formula & system & theory & remark & shortest Ti–Si bond length [Å] & largest bond length d(Ti–Si) [Å] & Ti–F(ads) bond length [Å] & Ti–N(ads) bond length [Å] \\
\hline
clean (001)-oriented C54 TiSi2 surface & surface Ti atom (bonded to 6 Si, and to F and N of the adsorbate; 0.1 Å above the adsorbate-free surface's top heavy atom) beside reacted NF3 (split into N (on Si and Ti), F (on Si) and 2 × F (on Ti)), θ = 0.64 nm⁻² & r2SCAN+rVV10 & the thin slab distorts; the surface is metastable, as it has a lower form; other products may be lower & 2.66 & 2.91 & 1.80 & 2.34 \\